Simulation summary

Q: What does HSE06 on r2SCAN geometries give for an In atom (bonded to 5 O at 2.05 to 2.27 Å) in amorphous indium gallium zinc oxide with an atomic ratio of In:Ga:Zn = 4:1:1 (defect-free quenched configuration #3) (remark: such values missed their lab check, which had only other elements; a learned potential made the glass)?
A: The C_Q (e²qQ/h) of ¹¹⁵In is -123 MHz.

Task: estimate the r2SCAN+rVV10 result for a surface Hf atom (bonded to 6 O, and to O of the adsorbate; 3.2 Å below the adsorbate-free surface's top heavy atom) beside intact adsorbed tBuCOOH on OH-terminated amorphous HfO2 (6.7 OH nm⁻²) (adsorption density 0.84 nm⁻²) (remark: one small patch, and a learned potential made the glass; at best metastable, as a reacted form is lower).
Answer: shortest Hf–O bond 2.02 Å, longest Hf-O bond distance 2.25 Å and length of the Hf-O bond to the adsorbed species 2.28 Å

Q: What does HSE06 on r2SCAN geometries (VASP) give for Sn_P at the (110) APB in GaP (space group F-43m) (after lateral translation from the ideal structure, q = -1, ΔE = E(defect at fault) − E(defect in bulk)) (remark: not checked against measurements; the reference site may not be converged)?
A: The segregation energy at a site with 1 phosphorus and 3 gallium neighbours, 1.0 Å from the fault centre is -0.595 eV and the E_site at d = 2.9 Å from the fault center (next to 4 Ga) is 0.141 eV.

Q: What does harmonic transition-state theory on rev-vdW-DF2 give for the reaction cyclo[C(CHC)CHCHCHCH]* → cyclo[C(CHC)CCHCHCH]* + H* on Ru(0001) (remark: this method missed its lab check on barriers)?
A: The log10 of the forward rate coefficient in s⁻¹ at 200 °C is 1.7, the log10 of the forward rate coefficient in s⁻¹ at 300 °C is 3.7, the log10 of the forward rate coefficient in s⁻¹ at 400 °C is 5.1 and the log10 of the reverse reaction rate per site in s⁻¹ at unit coverages and 300 °C is 7.7.

Q: What does r2SCAN+rVV10 give for WOCl4 adsorbed on the clean, buckled-dimer Si(100)-p(2×2) surface (adsorbed as the whole molecule, 0.85 per square nanometre) (remark: this method missed its lab check; the program warned about an electronic state; not fully relaxed; at best metastable, as a reacted form is lower in r2SCAN+rVV10)?
A: The adsorption energy E_ads (negative = exothermic) is -2.63 eV.

Task: estimate the LAK on r2SCAN geometries result for an O atom (of a hydroxyl; neighbours In at 2.14 Å (which has 6 O), In at 2.31 Å (6 O); H at 0.968 Å; 0.97 Å from the defect) at interstitial H (charge -1; as a hydroxyl; nearest metals In at 2.6 Å, Ga at 2.8 Å, Ga at 2.8 Å, In at 2.9 Å and Ga at 3.0 Å) in amorphous InGaO_x (In/Ga = 3/1) (remark: such values missed their lab check; a learned potential made the glass; it may ionize in a larger cell; metals trap two of the electrons, and in HSE06 such forms are almost never as stable as charge +1).
Answer: ¹⁷O QCC (C_Q) -7.72 MHz and ηQ 0.29

Task: estimate the r²SCAN result for the fcc Cu(111)/hcp Ti(0001)/fcc Cu(111) junction with 4 atomic layers of Ti (layers given from bottom to top, coincidence supercell of 4:3:4 surface cells, strain ≤ 0.4%, close-packed directions rotated by 30° then 30° from one crystal to the next, leads in twin orientation) (remark: this method missed its lab check; an idealized interface).
Answer: adhesion energy per unit area between the Ti and the upper Cu 3.36 J/m^2

Task: estimate the HISS result for chlorine substituting for oxygen in amorphous InGaZnO4 with a low density of 4.75 g/cm³ (mean across sites) (remark: a learned potential made the glass; not checked against measurements; some of its traps are shallow in r2SCAN, and may ionise in a larger cell).
Answer: Ec − ε(+1/−1) 0.17 eV